Simulation summary

Within DD-r2SCAN, substitutional Ag (Ag_Ge) in diamond-cubic germanium (lowest-energy structure taken separately for each charge) (remark: the spin is unsure) is found to have a relaxation volume ΔV_rel of the 0 charge state of 6.1 Å3, a rate of change of formation energy with (001) in-plane biaxial tensile strain at charge 0 of -37 meV/% and a dE_f/dε (uniaxial stress ∥ [110], tensile ε > 0, q = 0) of -18 meV/%.